interstitial C near the interface of nitrided SiO2 on 4H-SiC(11-20), 0.1 Å into the amorphous SiO2 from interface 2, bonded to 1 H + 1 N + 1 Si at charge +2, bonded to 1 O + 2 Si at charge -2; HSE06 hybrid DFT (remark: one site in one model; one charge is only metastable; includes a wider rearrangement of the stack; its rebonding leaves an atom further out short of a bond; not converged with the cell's size; this method missed its lab check); -1/-2 trap level above the valence band edge of 4H-SiC 3.22 eV; thermodynamic charge-transition level ε(-1/-2) below the conduction-band minimum of 4H-SiC -0.09 eV; defect level (-1/-2) above E_V of a-SiO2 5.82 eV; depth of the (-1/-2) defect level below the conduction band edge of amorphous SiO2 1.65 eV